PET-OMat-S+D3(BJ) (machine-learned potential) run on NOSe2 (#2) finished: average volume per atom = 18 Å3/atom
rev-vdW-DF2 run on GeSSe (#11) finished: average volume per atom = 22 Å3/atom